1. SnPb₄Se₃Te₂ [Cm]: r2SCAN (remark: doubtful: it includes the strain energy of another functional's geometry) formation energy from the elements -0.6 eV atom⁻¹
2. ZnGeNAs [P3m1]: SCAN (remark: doubtful: it includes the strain energy of another functional's geometry) formation energy from the elements 0.3 eV atom⁻¹
3. Al₄Cu₂Co₃Nb₃ [C222]: MACE-MPA-0 (machine-learned potential) formation energy from the elements -0.1 eV atom⁻¹
4. Mg₃Li₂As₂S [P4/mmm]: PET-OMAD-S (machine-learned potential) formation energy from the elements -0.8 eV atom⁻¹
5. Al₂PSb [R-3m]: PBEsol formation energy from the elements -0.2 eV atom⁻¹
6. NbSeTe [P-6m2], P-6m2 order with 35% unlike pairs: PET-OMat-S (machine-learned potential) (remark: doubtful: it includes the strain energy of another functional's geometry) formation energy from the elements -0.6 eV atom⁻¹
7. NbRuBa₂O₆ [P4/mmm]: PBEsol (remark: doubtful: it includes the strain energy of another functional's geometry) formation energy from the elements -2.5 eV atom⁻¹
8. lanthanum gallium oxide [I4/mcm]: vdW-DF formation energy from the elements -2.8 eV atom⁻¹
9. FeSb₂O₄ [P4₂/mbc]: PBE formation energy from the elements -1.2 eV atom⁻¹
10. TaHf₃C₄ [P4/mmm]: PBEsol formation energy from the elements -0.9 eV atom⁻¹
11. HfTaN2 [P-3m1]: PBEsol formation energy from the elements -1.3 eV atom⁻¹
12. Sn₂SbAsTe₅ [P3m1]: PBE (remark: doubtful: it includes the strain energy of another functional's geometry) formation energy from the elements -0.1 eV atom⁻¹